DFT results

| formula | space group | case | functional | remark | result |
|---|---|---|---|---|---|
| Hf3TiN4 | C2/m | - | r2SCAN | - | lattice constant a 10.01 Å; lattice constant b 4.467 Å; lattice constant c 8.939 Å |
| Sc<sub>2</sub>ZrAl<sub>6</sub> | No. 191 | Ti<sub>Zr</sub>, 1/6 substitution | HSE06 | - | density of states within about 0.4 eV of the Fermi level 0.307 states/eV per atom |
| MnAu<sub>5</sub>Cu<sub>6</sub>(001) surface | No. 71 | 17.8 Å thick film | PBEsol | - | surface energy 1.41 J/m2 |
| Ta<sub>2</sub>AuAl | No. 99 | - | EAM (force field) | doubtful: it relaxed to a cell whose proportions differ from the given one's by over 8%; without LO-TO splitting | top optical phonon 192 cm-1 |
| YZnRhGe2 | I-4m2 | neutral Y vacancy, 25-atom cell, from the pure elements | MACE-MPA-0 (machine-learned potential) | - | defect formation energy 3.46 eV |
| Mg2NiGa3 | Cmcm | (010) surface, 12.7 Å film | HSE12 | - | theoretical band gap 0.00 eV |
| perovskite YRuO<sub>3</sub>(001) surface | - | 10.2 Å thick film | HSE06 | doubtful: it includes the strain energy of another functional's geometry | surface energy 1.72 J/m2 |
| VNbO<sub>4</sub>(110) surface | No. 12 | 3.7 Å thick film | r2SCAN+D3(BJ)-ATM | - | ionization energy 5.09 eV |
| ThNa2F6 | P-31m, no. 162 | point defect V_{F}^{0}, 27-atom cell, μ_i = μ_i(pure element) | SevenNet-0 (machine-learned potential) | - | defect formation energy 5.28 eV |
| In<sub>2</sub>HgTe<sub>2</sub> | No. 2 | neutral Te<sub>In</sub> (next to 6 Te), relative to the pure elements, supercell of 30 atoms | SOGGA | doubtful: it includes the strain energy of another functional's geometry | defect formation energy 0.92 eV |
| Pd<sub>2</sub>Cu(001) surface | No. 139 | 11.0 Å thick film | r2SCAN+SOC | doubtful: it includes the strain energy of another functional's geometry | surface energy 1.69 J/m2 |
| Cs<sub>2</sub>CuAuCl<sub>2</sub>Br<sub>4</sub> | No. 139 | - | HSE06 | - | theoretical smallest direct gap 1.435 eV |
| Sr<sub>2</sub>ScBiO<sub>6</sub> | No. 14 | Ba<sub>Sr</sub>, 1/8 substitution | PBEsol | - | theoretical widest gap near the Fermi level 2.065 eV; theoretical gap between filled and empty levels 2.065 eV |
| MoN | No. 156 | La<sub>Mo</sub>, 1/18 substitution | r2SCAN | - | lattice constant a 2.890 Å; lattice constant c 2.914 Å; mean distance from the doped site to its 6 nearest neighbours 2.407 Å; change in volume per atom 4.609 % |
| NbPt6Ni2 | C2/m | (100) surface, 22.0 Å film | r2SCAN | - | density of states within about 0.2 eV of the Fermi level 0.875 states/eV per atom |
| SrZn<sub>2</sub>AlSi(100) surface | No. 107 | 10.6 Å thick film | HSE12s | doubtful: it includes the strain energy of another functional's geometry | surface energy 0.92 J/m2 |
| antiperovskite Ni<sub>3</sub>ZnC | - | Ge<sub>C</sub>, 1/8 substitution | LDA | - | density of states within about 0.4 eV of the Fermi level 0.518 states/eV per atom |
| BiTeSe<sub>4</sub> | No. 2 | freestanding sheet, 1 ML | rVV10 | - | cleavage energy 0.48 J/m2 |
| LaRhBN(001) surface | No. 129 | 14.9 Å thick film | HSE06 | - | theoretical band gap 0.00 eV |
| ullmannite-type IrBiTe | - | neutral V<sub>Te</sub>, relative to the pure elements, supercell of 48 atoms | LDA | doubtful: it includes the strain energy of another functional's geometry | defect formation energy 4.17 eV |
| LaPd<sub>2</sub>SbP | No. 129 | - | LDA | doubtful | density of states within about 0.2 eV of the Fermi level 0.366 states/eV per atom |
| IrAsTe | P21/c | (001) surface, 12.4 Å film | r2SCAN | - | electron affinity 4.57 eV |
| Au<sub>2</sub>Cu(10-10) surface | No. 189 | 13.0 Å thick film | r2SCAN | - | density of states within about 0.2 eV of the Fermi level 0.287 states/eV per atom |
| RbFeO<sub>6</sub>I(11-20) surface | No. 149 | 7.5 Å thick film | vdW-DF-cx | - | theoretical band gap 0.27 eV |
| Tl<sub>2</sub>HgSe<sub>2</sub>(010) surface | No. 55 | 11.4 Å thick film | HSE06 | - | ionization energy 5.46 eV |
| linzhiite (FeSi<sub>2</sub>) | - | (001) slab, 20.4 Å thick film | TM | - | density of states within about 0.2 eV of the Fermi level 0.408 states/eV per atom |
| Ta<sub>3</sub>Sn | No. 123 | neutral V<sub>Sn</sub>, 32-atom cell, Ta-rich growth conditions | r2SCAN | - | defect formation energy 3.09 eV |
| SrCaNi4Sn2 | P-6m2 | neutral Ni vacancy (7-fold site), 32-atom cell | PBEsol | - | density of states within about 0.4 eV of the Fermi level 0.655 states/eV per atom |
| Ge2SiC | R3m | - | r2SCAN+rVV10 | - | density of states within about 0.4 eV of the Fermi level 0.102 states/eV per atom |
| GaGe<sub>2</sub>Sb(110) surface | No. 122 | 8.4 Å thick film | LDA | doubtful: it includes the strain energy of another functional's geometry | surface energy 0.87 J/m2 |
| Ni<sub>6</sub>Zn<sub>2</sub>C | No. 225 | - | r2SCAN | - | energy of formation -0.18 eV/atom |
| La4InCl5 | P-1 | neutral Cl interstitial, 30-atom cell, from the pure elements | PET-MAD-S 1.6 (machine-learned potential) | - | defect formation energy -3.77 eV |